[r2SCAN+rVV10] Ti-substituted ZrO₂ with the tetragonal P42/nmc structure and an Ti cation fraction of 6.25%, clamped to the polar phase's (111) plane at -2% biaxial strain, in its own lowest orientation, one quasi-random Zr30Ti2O64 cell: average Bader charge of Ti = 2.33 e, average Bader charge of Zr = 2.69 e, average Bader charge of O = -1.34 e